Simulation summary

Task: estimate the PET-OMAD-S (machine-learned potential) result for SnGe3HfSiN8 (Pm).
Answer: ΔE_f -0.44 eV/atom

Q: What does PBE+D3(BJ) give for MoWSSe3 (Cm, monoclinic)?
A: The ΔE_f is -0.71 eV/atom.